Computed values

Calculations on interstitial Mn in 2H-WSe2 (P63/mmc) with hybrid DFT (HSE06) (remark: a lower state may be missing; a further charge may be stable; this method missed its lab check) yield a highest stable charge state of 2 e and a q_min (lowest stable charge state) of 0.00 e.
Calculations on interstitial Co in α-SnO (P4/nmm) with hybrid DFT (HSE06) (remark: a lower state may be missing; a further charge may be stable; this method missed its lab check) yield a highest stable charge state of 1 e and a q_min (lowest stable charge state) of 0.00 e.
Calculations on Cr on C's site in 3C-SiC (F-43m) with r2SCAN with HSE06 band edges (remark: this method missed its lab check) yield a highest stable charge state of 3 e and a q_min (lowest stable charge state) of 0.00 e.
With DD-RSH-CAM, we obtain for the point defect Znᵢ in trigonal YOF (remark: a further charge may be stable; a lower state may be missing; this method missed its lab check) a highest stable charge state of 2 e and a q_min (lowest stable charge state) of 0.00 e.
Calculations on the point defect Gd_B in h-BN (P6₃/mmc) with r2SCAN+rVV10 with HSE06 band edges yield a highest stable charge state of 1 e and a q_min (lowest stable charge state) of -1 e.
Calculations on a vacancy of Mo beside a vacancy of Se in free-standing monolayer 2H-MoSe2 with dielectric-dependent range-separated hybrid r2SCAN yield a most positive stable charge state of 1 e and a q_min (stable charge states) of -2 e.
With r2SCAN+rVV10 with HSE06 band edges, we obtain for N on S's site in 2H-MoS2 (P63/mmc) (remark: this method missed its lab check) a highest stable charge state of 0.00 e and a q_min (lowest stable charge state) of -1 e.
Calculations on the point defect As_Hf in baddeleyite-type HfO₂ with hybrid DFT (HSE06) (remark: this method missed its lab check) yield a highest stable charge state of 1 e and a q_min (lowest stable charge state) of -1 e.
Calculations on cobalt interstitial embedded in the layer of an unsupported 1T-SnS₂ monolayer with hybrid DFT (HSE06) (remark: a further charge may be stable) yield a most positive stable charge state of 2 e and a q_min (stable charge states) of 0.00 e.
With DD-RSH-CAM, we obtain for the point defect Moᵢ in cubic BAs (remark: a lower state may be missing; this method missed its lab check) a highest stable charge state of 1 e and a q_min (lowest stable charge state) of 0.00 e.
With r2SCAN+rVV10 with HSE06 band edges, we obtain for the point defect C_As in As₂Se₃ (C2/m) (4i lattice site, nearest-neighbour shell of 3 Se atoms, mean separation 2.47 Å) (remark: this method missed its lab check) a highest stable charge state of 1 e and a q_min (lowest stable charge state) of -1 e.
With hybrid DFT (HSE06), we obtain for the point defect Ga_Ce in ceria (CeO₂) (remark: not checked against measurements) a highest stable charge state of 3 e and a q_min (lowest stable charge state) of -1 e.
Calculations on interstitial H in beta-Ga2O3 (C2/m) with hybrid DFT (HSE06) (remark: a lower state may be missing) yield a highest stable charge state of 1 e and a q_min (lowest stable charge state) of 0.00 e.
Calculations on interstitial Cl in rutile SnO2 (P42/mnm) with hybrid DFT (HSE06) (remark: a lower state may be missing; a further charge may be stable; this method missed its lab check) yield a highest stable charge state of 3 e and a q_min (lowest stable charge state) of -1 e.
Calculations on an adsorbed fluorine atom on a freestanding β-Sb monolayer with dielectric-dependent range-separated hybrid r2SCAN yield a most positive stable charge state of 1 e and a q_min (stable charge states) of -1 e.
With r2SCAN+rVV10 with HSE06 band edges, we obtain for Er on Ge's site in α-GeTe (remark: a further charge may be stable; this method missed its lab check) a highest stable charge state of 1 e and a q_min (lowest stable charge state) of 0.00 e.
With r2SCAN with HSE06 band edges, we obtain for Cl on O's site in Zn2SnO4 (P4122) (on the 8d site with 3 Zn + 1 Sn neighbours at a mean 2.04 Å) (remark: a further charge may be stable; this method missed its lab check) a highest stable charge state of 1 e and a q_min (lowest stable charge state) of 0.00 e.
With r2SCAN with HSE06 band edges, we obtain for Mn on Al's site in InAl7N8 (Cm) (an ordered alloy, on the 4b site with 4 N neighbours at a mean 1.90 Å) (remark: this method missed its lab check) a highest stable charge state of 2 e and a q_min (lowest stable charge state) of -1 e.
With r2SCAN with HSE06 band edges, we obtain for the point defect Fᵢ in C-type Dy₂O₃ (remark: a lower state may be missing; a further charge may be stable) a highest stable charge state of 0.00 e and a q_min (lowest stable charge state) of -1 e.
With r2SCAN with HSE06 band edges, we obtain for the point defect Y_La in A-La₂O₃ (remark: the carriers may be the host's own; a charge may not be stable) a highest stable charge state of 2 e.
With DD-RSH-CAM, we obtain for the point defect Cr_Sb in rhombohedral Sb₂Te₃ (remark: a further charge may be stable; this method missed its lab check) a highest stable charge state of 0.00 e and a q_min (lowest stable charge state) of -1 e.
Calculations on the point defect Auᵢ in ordered Ge₀.₂₅Si₀.₇₅ (P4̄m2) (alloy with ordered site occupancies) with hybrid DFT (HSE06) (remark: a lower state may be missing; this method missed its lab check) yield a highest stable charge state of 1 e.
With hybrid DFT (HSE06), we obtain for Cl on O's site in cubic Sc2O3 (Ia-3) (remark: this method missed its lab check) a highest stable charge state of 1 e and a q_min (lowest stable charge state) of -1 e.
With DD-RSH-CAM, we obtain for the point defect Si_O in ordered Hf₀.₅Zr₀.₅O₂ (P2₁) (chemically ordered alloy, host site 2a with 2 Zr/1 Hf/1 O coordination, d_avg = 2.21 Å) a highest stable charge state of 6 e and a q_min (lowest stable charge state) of -2 e.